two-atom system of uncharged F and As in free space, projectile: As, target: F at rest, energy: lab frame, scattering: classical, potential: repulsive part, state: lowest found by scalar-relativistic r²SCAN (remark: not checked against measurements) -> nuclear stopping cross section (at 494 eV) 408 eV Å², nuclear stopping cross section (at 1483 eV) 744 eV Å², nuclear stopping cross section (at 4944 eV) 1170 eV Å², nuclear stopping cross section (at 14831 eV) 1580 eV Å²
two-atom system of uncharged Na and Lu in free space, projectile: Lu, target: Na at rest, energy: lab frame, scattering: classical, potential: repulsive part, state: lowest found by scalar-relativistic r²SCAN (remark: not checked against measurements) -> nuclear stopping cross section (at 861 eV) 629 eV Å², nuclear stopping cross section (at 2583 eV) 1080 eV Å², nuclear stopping cross section (at 8611 eV) 1870 eV Å², nuclear stopping cross section (at 25832 eV) 2810 eV Å²
two-atom system of uncharged Si and I in free space, projectile: I, target: Si at rest, energy: lab frame, scattering: classical, potential: repulsive part, state: lowest found by scalar-relativistic r²SCAN (remark: not checked against measurements) -> nuclear stopping cross section (at 552 eV) 718 eV Å², nuclear stopping cross section (at 1656 eV) 1240 eV Å², nuclear stopping cross section (at 5519 eV) 2090 eV Å², nuclear stopping cross section (at 16556 eV) 2960 eV Å²
two-atom system of uncharged Cd and Sb in free space, projectile: Cd, target: Sb at rest, energy: lab frame, scattering: classical, potential: repulsive part, state: lowest found by scalar-relativistic r²SCAN (remark: not checked against measurements) -> nuclear stopping cross section (at 192 eV) 522 eV Å², nuclear stopping cross section (at 577 eV) 1030 eV Å², nuclear stopping cross section (at 1923 eV) 1940 eV Å², nuclear stopping cross section (at 5770 eV) 3160 eV Å²
two-atom system of uncharged He and Ba in free space, projectile: Ba, target: He at rest, energy: lab frame, scattering: classical, potential: repulsive part, state: lowest found by scalar-relativistic r²SCAN (remark: not checked against measurements) -> nuclear stopping cross section (at 3531 eV) 396 eV Å², nuclear stopping cross section (at 10593 eV) 587 eV Å², nuclear stopping cross section (at 35309 eV) 765 eV Å², nuclear stopping cross section (at 105928 eV) 859 eV Å²
two-atom system of uncharged Ni and Kr in free space, projectile: Kr, target: Ni at rest, energy: lab frame, scattering: classical, potential: repulsive part, state: lowest found by scalar-relativistic r²SCAN (remark: not checked against measurements) -> nuclear stopping cross section (at 243 eV) 432 eV Å², nuclear stopping cross section (at 728 eV) 827 eV Å², nuclear stopping cross section (at 2428 eV) 1560 eV Å², nuclear stopping cross section (at 7283 eV) 2390 eV Å²
two-atom system of uncharged H and Pb in free space, projectile: Pb, target: H at rest, energy: lab frame, scattering: classical, potential: repulsive part, state: lowest found by scalar-relativistic r²SCAN (remark: not checked against measurements) -> nuclear stopping cross section (at 20656 eV) 258 eV Å², nuclear stopping cross section (at 61967 eV) 379 eV Å², nuclear stopping cross section (at 206556 eV) 490 eV Å², nuclear stopping cross section (at 619667 eV) 535 eV Å²
an isolated pair of neutral Cr and Pd atoms, lowest electronic state found, classical scattering by the repulsive part of the potential, Cr striking Pd at rest, by laboratory energy by scalar-relativistic r²SCAN (remark: not checked against measurements) -> nuclear stopping cross section (at 149 eV) 251 eV Å², nuclear stopping cross section (at 447 eV) 478 eV Å², nuclear stopping cross section (at 1489 eV) 900 eV Å², nuclear stopping cross section (at 4466 eV) 1430 eV Å²
two-atom system of uncharged Y and Mo in free space, projectile: Y, target: Mo at rest, energy: lab frame, scattering: classical, potential: repulsive part, state: lowest found by scalar-relativistic r²SCAN (remark: not checked against measurements) -> nuclear stopping cross section (at 193 eV) 446 eV Å², nuclear stopping cross section (at 578 eV) 877 eV Å², nuclear stopping cross section (at 1927 eV) 1630 eV Å², nuclear stopping cross section (at 5780 eV) 2540 eV Å²
an isolated pair of neutral Na and Sn atoms, lowest electronic state found, classical scattering by the repulsive part of the potential, Sn striking Na at rest, by laboratory energy by scalar-relativistic r²SCAN (remark: not checked against measurements) -> nuclear stopping cross section (at 616 eV) 606 eV Å², nuclear stopping cross section (at 1849 eV) 1100 eV Å², nuclear stopping cross section (at 6164 eV) 1780 eV Å², nuclear stopping cross section (at 18491 eV) 2520 eV Å²
two-atom system of uncharged Ta and Au in free space, projectile: Au, target: Ta at rest, energy: lab frame, scattering: classical, potential: repulsive part, state: lowest found by scalar-relativistic r²SCAN (remark: not checked against measurements) -> nuclear stopping cross section (at 209 eV) 564 eV Å², nuclear stopping cross section (at 627 eV) 1140 eV Å², nuclear stopping cross section (at 2089 eV) 2290 eV Å², nuclear stopping cross section (at 6266 eV) 4060 eV Å²
two-atom system of uncharged Ag and La in free space, projectile: Ag, target: La at rest, energy: lab frame, scattering: classical, potential: repulsive part, state: lowest found by scalar-relativistic r²SCAN (remark: not checked against measurements) -> nuclear stopping cross section (at 178 eV) 461 eV Å², nuclear stopping cross section (at 533 eV) 914 eV Å², nuclear stopping cross section (at 1777 eV) 1780 eV Å², nuclear stopping cross section (at 5330 eV) 2890 eV Å²